r²SCAN gives ordered AlP$_{0.75}$As$_{0.25}$ in Amm2 (-1.2% uniaxial strain along [010]) a hole eff. mass (directional harmonic avg.) of 0.354 m_0, an energy difference ΔE with respect to the unstrained lattice of 1.274 meV per atom and a uniaxial stress σ (positive in tension) of -1.618 GPa. GGA-PBE predicts that Cs₂LaYZn₂Te₆ in C2/m, #12 (uniaxial [001] strain of +1%) has a hole eff. mass (directional harmonic avg.) of 0.425 m_0, an energy difference ΔE with respect to the unstrained lattice of 0.550 meV per atom and a uniaxial stress σ (positive in tension) of 0.451 GPa. r²SCAN gives BST50 in P4/mmm (+3% shear strain between [110] and [001]) (remark: doubtful) a hole eff. mass (directional harmonic avg.) of 1.215 m_0. r²SCAN+D3(BJ) gives cubic cesium lead triiodide a hole eff. mass (directional harmonic avg.) of 0.145 m_0. GLLB-SC gives CdGe$_{2}$I$_{6}$ in P-3m1 a hole eff. mass (directional harmonic avg.) of 1.249 m_0. GGA-PBE predicts that BiS2 in C2/m (+0.8% uniaxial strain along [100]) (remark: doubtful) has a hole eff. mass (directional harmonic avg.) of 0.304 m_0. GGA-PBEsol gives Sc2In2GaN5 in R3m (-0.5% biaxial strain in the (0001) plane) a hole eff. mass (directional harmonic avg.) of 0.450 m_0, an energy difference ΔE with respect to the unstrained lattice of 0.849 meV per atom and an average in-plane normal stress (+ tensile, − compressive) of -2.307 GPa. r²SCAN gives Y$_{3}$Sc$_{2}$AlN$_{6}$ in P3m1 a hole eff. mass (directional harmonic avg.) of 0.414 m_0.